First-principles data

According to r2SCAN meta-GGA, ScCuBaS3 [Cmcm] has a calculated Kane energy at the minimum direct band gap of 0.00 eV.